* reaction of H2O with SiH2(GeH3)2 in water to give SiH2(OH)(GeH3) and GeH4, undissociated molecules at 1 mol/L in pure water, no explicit solvent: LC-ωPBE-D3(BJ)/SMD//B3LYP-D4 (remark: checked against only a few measurements) reaction Gibbs energy Δ_rG at 25 °C -50.8 kJ/mol
* reaction of Ti(NH2)3(NHTi(NH2)3) with H2O2 in water to yield Ti(NH2)4 and Ti(NH2)3(OOH), undissociated molecules at 1 mol/L in pure water, no explicit solvent: r²SCAN-D4/SMD//B3LYP-D4 (remark: checked against only a few measurements) reaction Gibbs energy Δ_rG at 25 °C -39.9 kJ/mol
* reaction of HF with SiH(SiH3)(OSiH3)2 in water to give SiF(SiH3)(OSiH3)2 and H2, undissociated molecules at 1 mol/L in pure water, no explicit solvent: r²SCAN-D4/SMD//B3LYP-D4 (remark: checked against only a few measurements; the continuum hydrates HF too weakly) reaction Gibbs energy Δ_rG at 25 °C -133.7 kJ/mol
* reaction of H2O with Si(OH)3(CH2OH) in water to give CH3OH and Si(OH)4, undissociated molecules at 1 mol/L in pure water, no explicit solvent: ωB97M-V/C-PCM//B3LYP-D4 (remark: checked against only a few measurements) reaction Gibbs energy Δ_rG at 25 °C -124.0 kJ/mol
* the aqueous reaction H2O + GeH(OH)(GeH3)2 → GeH4 + GeH(OH)2(GeH3), undissociated molecules at 1 mol/L in pure water, no explicit solvent: PBE0-D3(BJ)/SMD//B3LYP-D4 (remark: checked against only a few measurements) reaction Gibbs energy Δ_rG at 25 °C -6.4 kJ/mol
* the aqueous reaction SiF(NH2)2(NHSiH3) + H2O → SiH3(NH2) + SiF(OH)(NH2)2, undissociated molecules at 1 mol/L in pure water, no explicit solvent: ωB97M-V/C-PCM//B3LYP-D4 (remark: checked against only a few measurements) reaction Gibbs energy Δ_rG at 25 °C -43.9 kJ/mol
* reaction of NH2OH with Si(OH)3(OSiH3) in water to give Si(OH)3(ONH2) and SiH3(OH), undissociated molecules at 1 mol/L in pure water, no explicit solvent: ωB97M-V/C-PCM//B3LYP-D4 (remark: checked against only a few measurements) reaction Gibbs energy Δ_rG at 25 °C 22.3 kJ/mol
* reaction of As(OH)2(OAs(OH)2) with HF in water to yield AsF(OH)2 and As(OH)3, undissociated molecules at 1 mol/L in pure water, no explicit solvent: ωB97M-V/C-PCM//B3LYP-D4 (remark: checked against only a few measurements) reaction Gibbs energy Δ_rG at 25 °C -33.1 kJ/mol
* reaction of HF with SiCl(OSiH3)3 in water to give SiFCl(OSiH3)2 and SiH3(OH), undissociated molecules at 1 mol/L in pure water, no explicit solvent: ωB97M-V/C-PCM//B3LYP-D4 (remark: checked against only a few measurements) reaction Gibbs energy Δ_rG at 25 °C -16.5 kJ/mol
* the aqueous reaction CH3C(O)OOH + SiH(GeH3)2(SiH3) → CH3COOH + SiH(GeH3)2(OSiH3), undissociated molecules at 1 mol/L in pure water, no explicit solvent: ωB97M-V/SMD//B3LYP-D4 (remark: checked against only a few measurements) reaction Gibbs energy Δ_rG at 25 °C -484.6 kJ/mol, Δ_rE (electronic) -490.9 kJ/mol
* reaction of SiF2(OH)(CH3) with H2O in water to give CH4 and SiF2(OH)2, undissociated molecules at 1 mol/L in pure water, no explicit solvent: LC-ωPBE-D3(BJ)/SMD//B3LYP-D4 (remark: checked against only a few measurements) reaction Gibbs energy Δ_rG at 25 °C -83.0 kJ/mol
* the aqueous reaction S(O)2(OH)(OOH) + SiH2(SiH3)2 → H2SO4 + SiH(OH)(SiH3)2, undissociated molecules at 1 mol/L in pure water, no explicit solvent: PBE0-D3(BJ)/SMD//B3LYP-D4 (remark: checked against only a few measurements) reaction Gibbs energy Δ_rG at 25 °C -415.0 kJ/mol
* aqueous reaction H2O2 + H16GeSi9 (SMILES [SiH2]1[SiH]2[SiH2][SiH]3[SiH2][SiH]1[SiH2][SiH]([SiH2]2)[GeH2]3) → H2O + H16GeOSi9 (SMILES [O]1[GeH2][SiH]2[SiH2][SiH]3[SiH2][SiH]1[SiH2][SiH]([SiH2]3)[SiH2]2), undissociated molecules at 1 mol/L in pure water, no explicit solvent: r²SCAN-D4/SMD//B3LYP-D4 (remark: checked against only a few measurements) reaction Gibbs energy Δ_rG at 25 °C -383.9 kJ/mol
* the aqueous reaction H2O + SiH2(OH)(SiH2F) → SiH3F + SiH2(OH)2, undissociated molecules at 1 mol/L in pure water, no explicit solvent: r²SCAN-D4/SMD//B3LYP-D4 (remark: checked against only a few measurements) reaction Gibbs energy Δ_rG at 25 °C -121.3 kJ/mol
* the aqueous reaction HF + Ti(OH)3(OSi(OH)3) → Si(OH)4 + TiF(OH)3, undissociated molecules at 1 mol/L in pure water, no explicit solvent: ωB97M-V/SMD//B3LYP-D4 (remark: checked against only a few measurements; the continuum hydrates HF too weakly) reaction Gibbs energy Δ_rG at 25 °C -45.2 kJ/mol, Δ_rE (electronic) -29.1 kJ/mol
* the aqueous reaction H2O2 + Ge(OH)2(SiH3)2 → H2O + Ge(OH)2(SiH3)(OSiH3), undissociated molecules at 1 mol/L in pure water, no explicit solvent: LC-ωPBE-D3(BJ)/SMD//B3LYP-D4 (remark: checked against only a few measurements) reaction Gibbs energy Δ_rG at 25 °C -449.6 kJ/mol
* the aqueous reaction SiF(NH2)2(NHSiH3) + H2SO4 → SiH3(NH2) + SiF(NH2)2(OS(O)2(OH)), undissociated molecules at 1 mol/L in pure water, no explicit solvent: DLPNO-CCSD(T)/CBS//B3LYP-D4 plus ωB97M-V/SMD solvation (remark: checked against only a few measurements) reaction Gibbs energy Δ_rG at 25 °C -80.8 kJ/mol
* reaction of H2O2 with GeH2(SiH3)2 in water to give H2O and GeH(OH)(SiH3)2, undissociated molecules at 1 mol/L in pure water, no explicit solvent: PBE0-D3(BJ)/SMD//B3LYP-D4 (remark: checked against only a few measurements) reaction Gibbs energy Δ_rG at 25 °C -341.7 kJ/mol
* aqueous-phase process SiF3(CH3) + H3PO4 → CH4 + SiF3(OP(O)(OH)2), undissociated molecules at 1 mol/L in pure water, no explicit solvent: ωB97M-V/C-PCM//B3LYP-D4 (remark: checked against only a few measurements) reaction Gibbs energy Δ_rG at 25 °C -65.6 kJ/mol
* reaction of NH3 with SiH(SiH3)3 in water to give SiH(NH2)(SiH3)2 and SiH4, undissociated molecules at 1 mol/L in pure water, no explicit solvent: LC-ωPBE-D3(BJ)/SMD//B3LYP-D4 (remark: checked against only a few measurements) reaction Gibbs energy Δ_rG at 25 °C -13.6 kJ/mol
* reaction of HF with SiH(OH)2(GeH3) in water to give SiHF(OH)2 and GeH4, undissociated molecules at 1 mol/L in pure water, no explicit solvent: PBE0-D3(BJ)/SMD//B3LYP-D4 (remark: checked against only a few measurements; the continuum hydrates HF too weakly) reaction Gibbs energy Δ_rG at 25 °C -131.7 kJ/mol
* reaction of H2O2 with GeHF2(SiH3) in water to give H2O and GeF2(OH)(SiH3), undissociated molecules at 1 mol/L in pure water, no explicit solvent: LC-ωPBE-D3(BJ)/SMD//B3LYP-D4 (remark: checked against only a few measurements) reaction Gibbs energy Δ_rG at 25 °C -381.9 kJ/mol
* reaction of HF with SiF(OH)2(OSiF3) in water to give SiF4 and SiF(OH)3, undissociated molecules at 1 mol/L in pure water, no explicit solvent: ωB97M-V/C-PCM//B3LYP-D4 (remark: checked against only a few measurements) reaction Gibbs energy Δ_rG at 25 °C -12.6 kJ/mol
* the aqueous reaction H2O + GeCl3(OGeH3) → GeH3(OH) + GeCl3(OH), undissociated molecules at 1 mol/L in pure water, no explicit solvent: ωB97M-V/SMD//B3LYP-D4 (remark: checked against only a few measurements) reaction Gibbs energy Δ_rG at 25 °C 4.1 kJ/mol, Δ_rE (electronic) 17.9 kJ/mol